Compound, Symmetry, Theory, Result, experiment
ScSmP2, R-3m, PBEsol, a 3.890 Å; cell parameter along the c axis 18.98 Å; density ρ 5.153 g cm⁻³; average nearest-neighbor distance ⟨dNN⟩ 2.711 Å; mean bond length at the P site for 6-fold coordination 2.749 Å, -
zircon VDyO4, -, PBEsol, a 7.126 Å; cell parameter along the c axis 6.242 Å; density ρ 5.814 g cm⁻³; average nearest-neighbor distance ⟨dNN⟩ 1.808 Å; mean bond length at the V site for 4-fold coordination 1.711 Å, "a = 7.143, c = 6.313 Å (zircon)"